Calculated properties

Calculations on Rb3ScV2O8 (P-3m1) with DFT-r2SCAN yield an elastic shear modulus of 30 GPa and an elastic modulus (E) of 76 GPa.

With r²SCAN+rVV10, we obtain for YZrSn (I4/mmm) an elastic shear modulus of 42 GPa and an elastic modulus (E) of 107 GPa.

Calculations on PtIn6Ge2O9 (Fm-3m) with DFT-r2SCAN yield an elastic shear modulus of 56 GPa and an elastic modulus (E) of 149 GPa.

With DFT-r2SCAN, we obtain for Sr2AgZn (Amm2) an elastic shear modulus of 12 GPa and an elastic modulus (E) of 31 GPa.

With r²SCAN+rVV10, we obtain for Dy6Ni2Sn (Immm) an elastic shear modulus of 26 GPa and an elastic modulus (E) of 68 GPa.

Calculations on LuCo8O4(PO4)3F4 (P1) with r²SCAN+U yield an elastic shear modulus of 30 GPa and an elastic modulus (E) of 83 GPa.

Calculations on PdSeO4 (C2/c) with DFT-r2SCAN yield an elastic shear modulus of 12 GPa and an elastic modulus (E) of 31 GPa.

With DFT-r2SCAN, we obtain for Li2Ti2Sb2O (I4/mmm) an elastic shear modulus of 35 GPa and an elastic modulus (E) of 87 GPa.